BaAg2SnS2Se2 (C2), +1% biaxial strain in the (001) plane
functional: PET-OMat-S+D3(BJ) (machine-learned potential)
remark: without LO-TO splitting
highest zone-center phonon frequency: 328 cm⁻¹

GaNbPd (P6_3/mmc)
functional: DFT-PBEsol
bulk modulus: 185 GPa